Simulation summary

Formula	Symmetry	System	Theory	Remark	⁹¹Zr Fermi contact term A_iso [MHz]
monoclinic ZrO2	P21/c	Ga on Zr's site next to a vacancy of O, charge +2, spin 1/2, on the O site with 3 Zr at a mean 2.09 Å, about C1 symmetry, nucleus: Zr with 7 O at 2.04 to 2.30 Å, 4.47 Å from the atom with the most spin	PBEsol on HSE06 geometries	the isotropic part is numerically unsure by about 3 MHz; the isotropic part lacks core polarization	-0.80